First-principles data

Task: estimate the r²SCAN result for CaMgRu2Ge2 [P4mm].
Answer: absorptive part of the interband relative permittivity at 3 eV 9.7 and absorptive part of the interband relative permittivity at 5 eV 9.7

Task: estimate the r²SCAN result for LaNi2SnGe [P4/nmm].
Answer: absorptive part of the interband relative permittivity at 0.5 eV 60, absorptive part of the interband relative permittivity at 0.75 eV 36, absorptive part of the interband relative permittivity at 1 eV 23, absorptive part of the interband relative permittivity at 1.25 eV 18, absorptive part of the interband relative permittivity at 1.5 eV 15 and absorptive part of the interband relative permittivity at 2 eV 14